RPBE//rev-vdW-DF2 gives the SiCl2* → SiCl* + Cl* step on the Ni-terminated δ-Ni2Si(100) slab (axes b < a < c) (remark: not checked against measurements) an energy change of the surface reaction, each species adsorbed on its own of -0.35 eV.
RPBE//r²SCAN+rVV10 gives the etch step (*Si)GeH2F → *SiH + GeHF(g) (GeHF leaving) on Si(111):H with one H per top Si (1.15 nm² cell) (remark: r2SCAN+rVV10 missed its lab check on desorption; other bonds change too) an overall reaction energy to the desorbed products of 0.94 eV.
rev-vdW-DF2 gives the dissociation of adsorbed IrCl2 into adsorbed IrCl and Cl on Ir(111) (remark: this method puts whole depositions too far uphill; a bond is so stretched that an adsorbate may be little more than its pieces) an energy change of the surface reaction, each species adsorbed on its own of -0.23 eV.
HSE06-D3(BJ)//r²SCAN+rVV10 gives the reaction Si-H* + HfCl4 → Si-HfCl3* + HCl on (0001)-oriented β-Si3N4 surface exposing 6.0 Si-H sites/nm² and 6.0 NH sites/nm² (1.50 nm² cell) (remark: not checked against measurements) a reaction energy to the adsorbed products, relative to the separated reactants of 1.08 eV, a reaction energy including product desorption, relative to the separated reactants of 1.30 eV and a gaseous product desorption energy of 0.22 eV.
optB88-vdW//rev-vdW-DF2 predicts that the reaction Ni(cyclo[CCHCHCHCH])(Cp)* → Ni(Cp)* + cyclo[CCHCHCHCH]* on Ni(111) (remark: this method puts whole depositions too far uphill) has an energy change of the surface reaction, each species adsorbed on its own of 0.69 eV.
rev-vdW-DF2 gives the reaction N2H4* → 2 NH2* on Rh(111) precovered with 1.3 acac per nm² (1.57 nm² cell, acac: acetylacetonate) (remark: not checked against measurements) an energy change of the surface reaction, each species adsorbed on its own of -1.12 eV.
rev-vdW-DF2 gives RuCl2(CO)3* + O* -> RuCl2(CO)2* + CO2* on Ru (0001) (remark: this method puts whole depositions too far uphill) an energy change of the surface reaction, each species adsorbed on its own of 0.75 eV.
HSE06-D3(BJ)//r²SCAN+rVV10 predicts that the reaction O-H* + Hf(MeCp)2Me2 → O-Hf(MeCp)Me2* + MeCpH (Hf(MeCp)2Me2 = dimethylbis(methylcyclopentadienyl)hafnium) on a-SiO2 slab with 4.1 surface OH per nm² (1.45 nm² cell) (remark: not checked against measurements; one patch of a glass that a learned potential made; the slab has a lower form) has a reaction energy to the adsorbed products, relative to the separated reactants of -1.18 eV, a reaction energy including product desorption, relative to the separated reactants of -0.36 eV and a gaseous product desorption energy of 0.83 eV.
optB88-vdW//r²SCAN+rVV10 gives the reaction F* + HfCl4 → Cl* + HfFCl3 on (111) face of TiN with a complete fluorine adlayer in the bulk-continuation nitrogen sites (0.93 nm² cell) (remark: not checked against measurements) a reaction energy to the adsorbed products, relative to the separated reactants of -0.70 eV, a reaction energy including product desorption, relative to the separated reactants of -0.30 eV and a gaseous product desorption energy of 0.40 eV.
RPBE//rev-vdW-DF2 predicts that the conversion of the SiI2OC(CH3)(CHC(CH3)(O)) adsorbate to acetylacetonate and SiI2 adspecies at the Si-terminated (111) face of CoSi2 (acac: acetylacetonate) (remark: not checked against measurements) has an energy change of the surface reaction, each species adsorbed on its own of -0.07 eV.
RPBE//r²SCAN+rVV10 predicts that the reaction Ga(CH3)3(g) → Ga(CH3)2* + CH3* (dissociative adsorption; Ga(CH3)2 goes to the N atom and CH3 to the Ga atom) at two bonded surface atoms (bare Ga and bare N) on bare GaN(11-20) surface (1.14 nm² cell) (remark: not checked against measurements) has an E(product) − E(separated reactants) of -0.66 eV.
optB88-vdW//r²SCAN+rVV10 gives the reaction Hf(OiPr)4 → Hf(OiPr)3* + OiPr* (Hf(OiPr)4 = tetraisopropoxohafnium) on a-WO3 with 4.1 OH/nm² (W native oxide model) (1.46 nm² cell) (remark: not checked against measurements; one patch of a glass that a learned potential made) a reaction energy to the adsorbed products, relative to the separated reactants of -1.92 eV.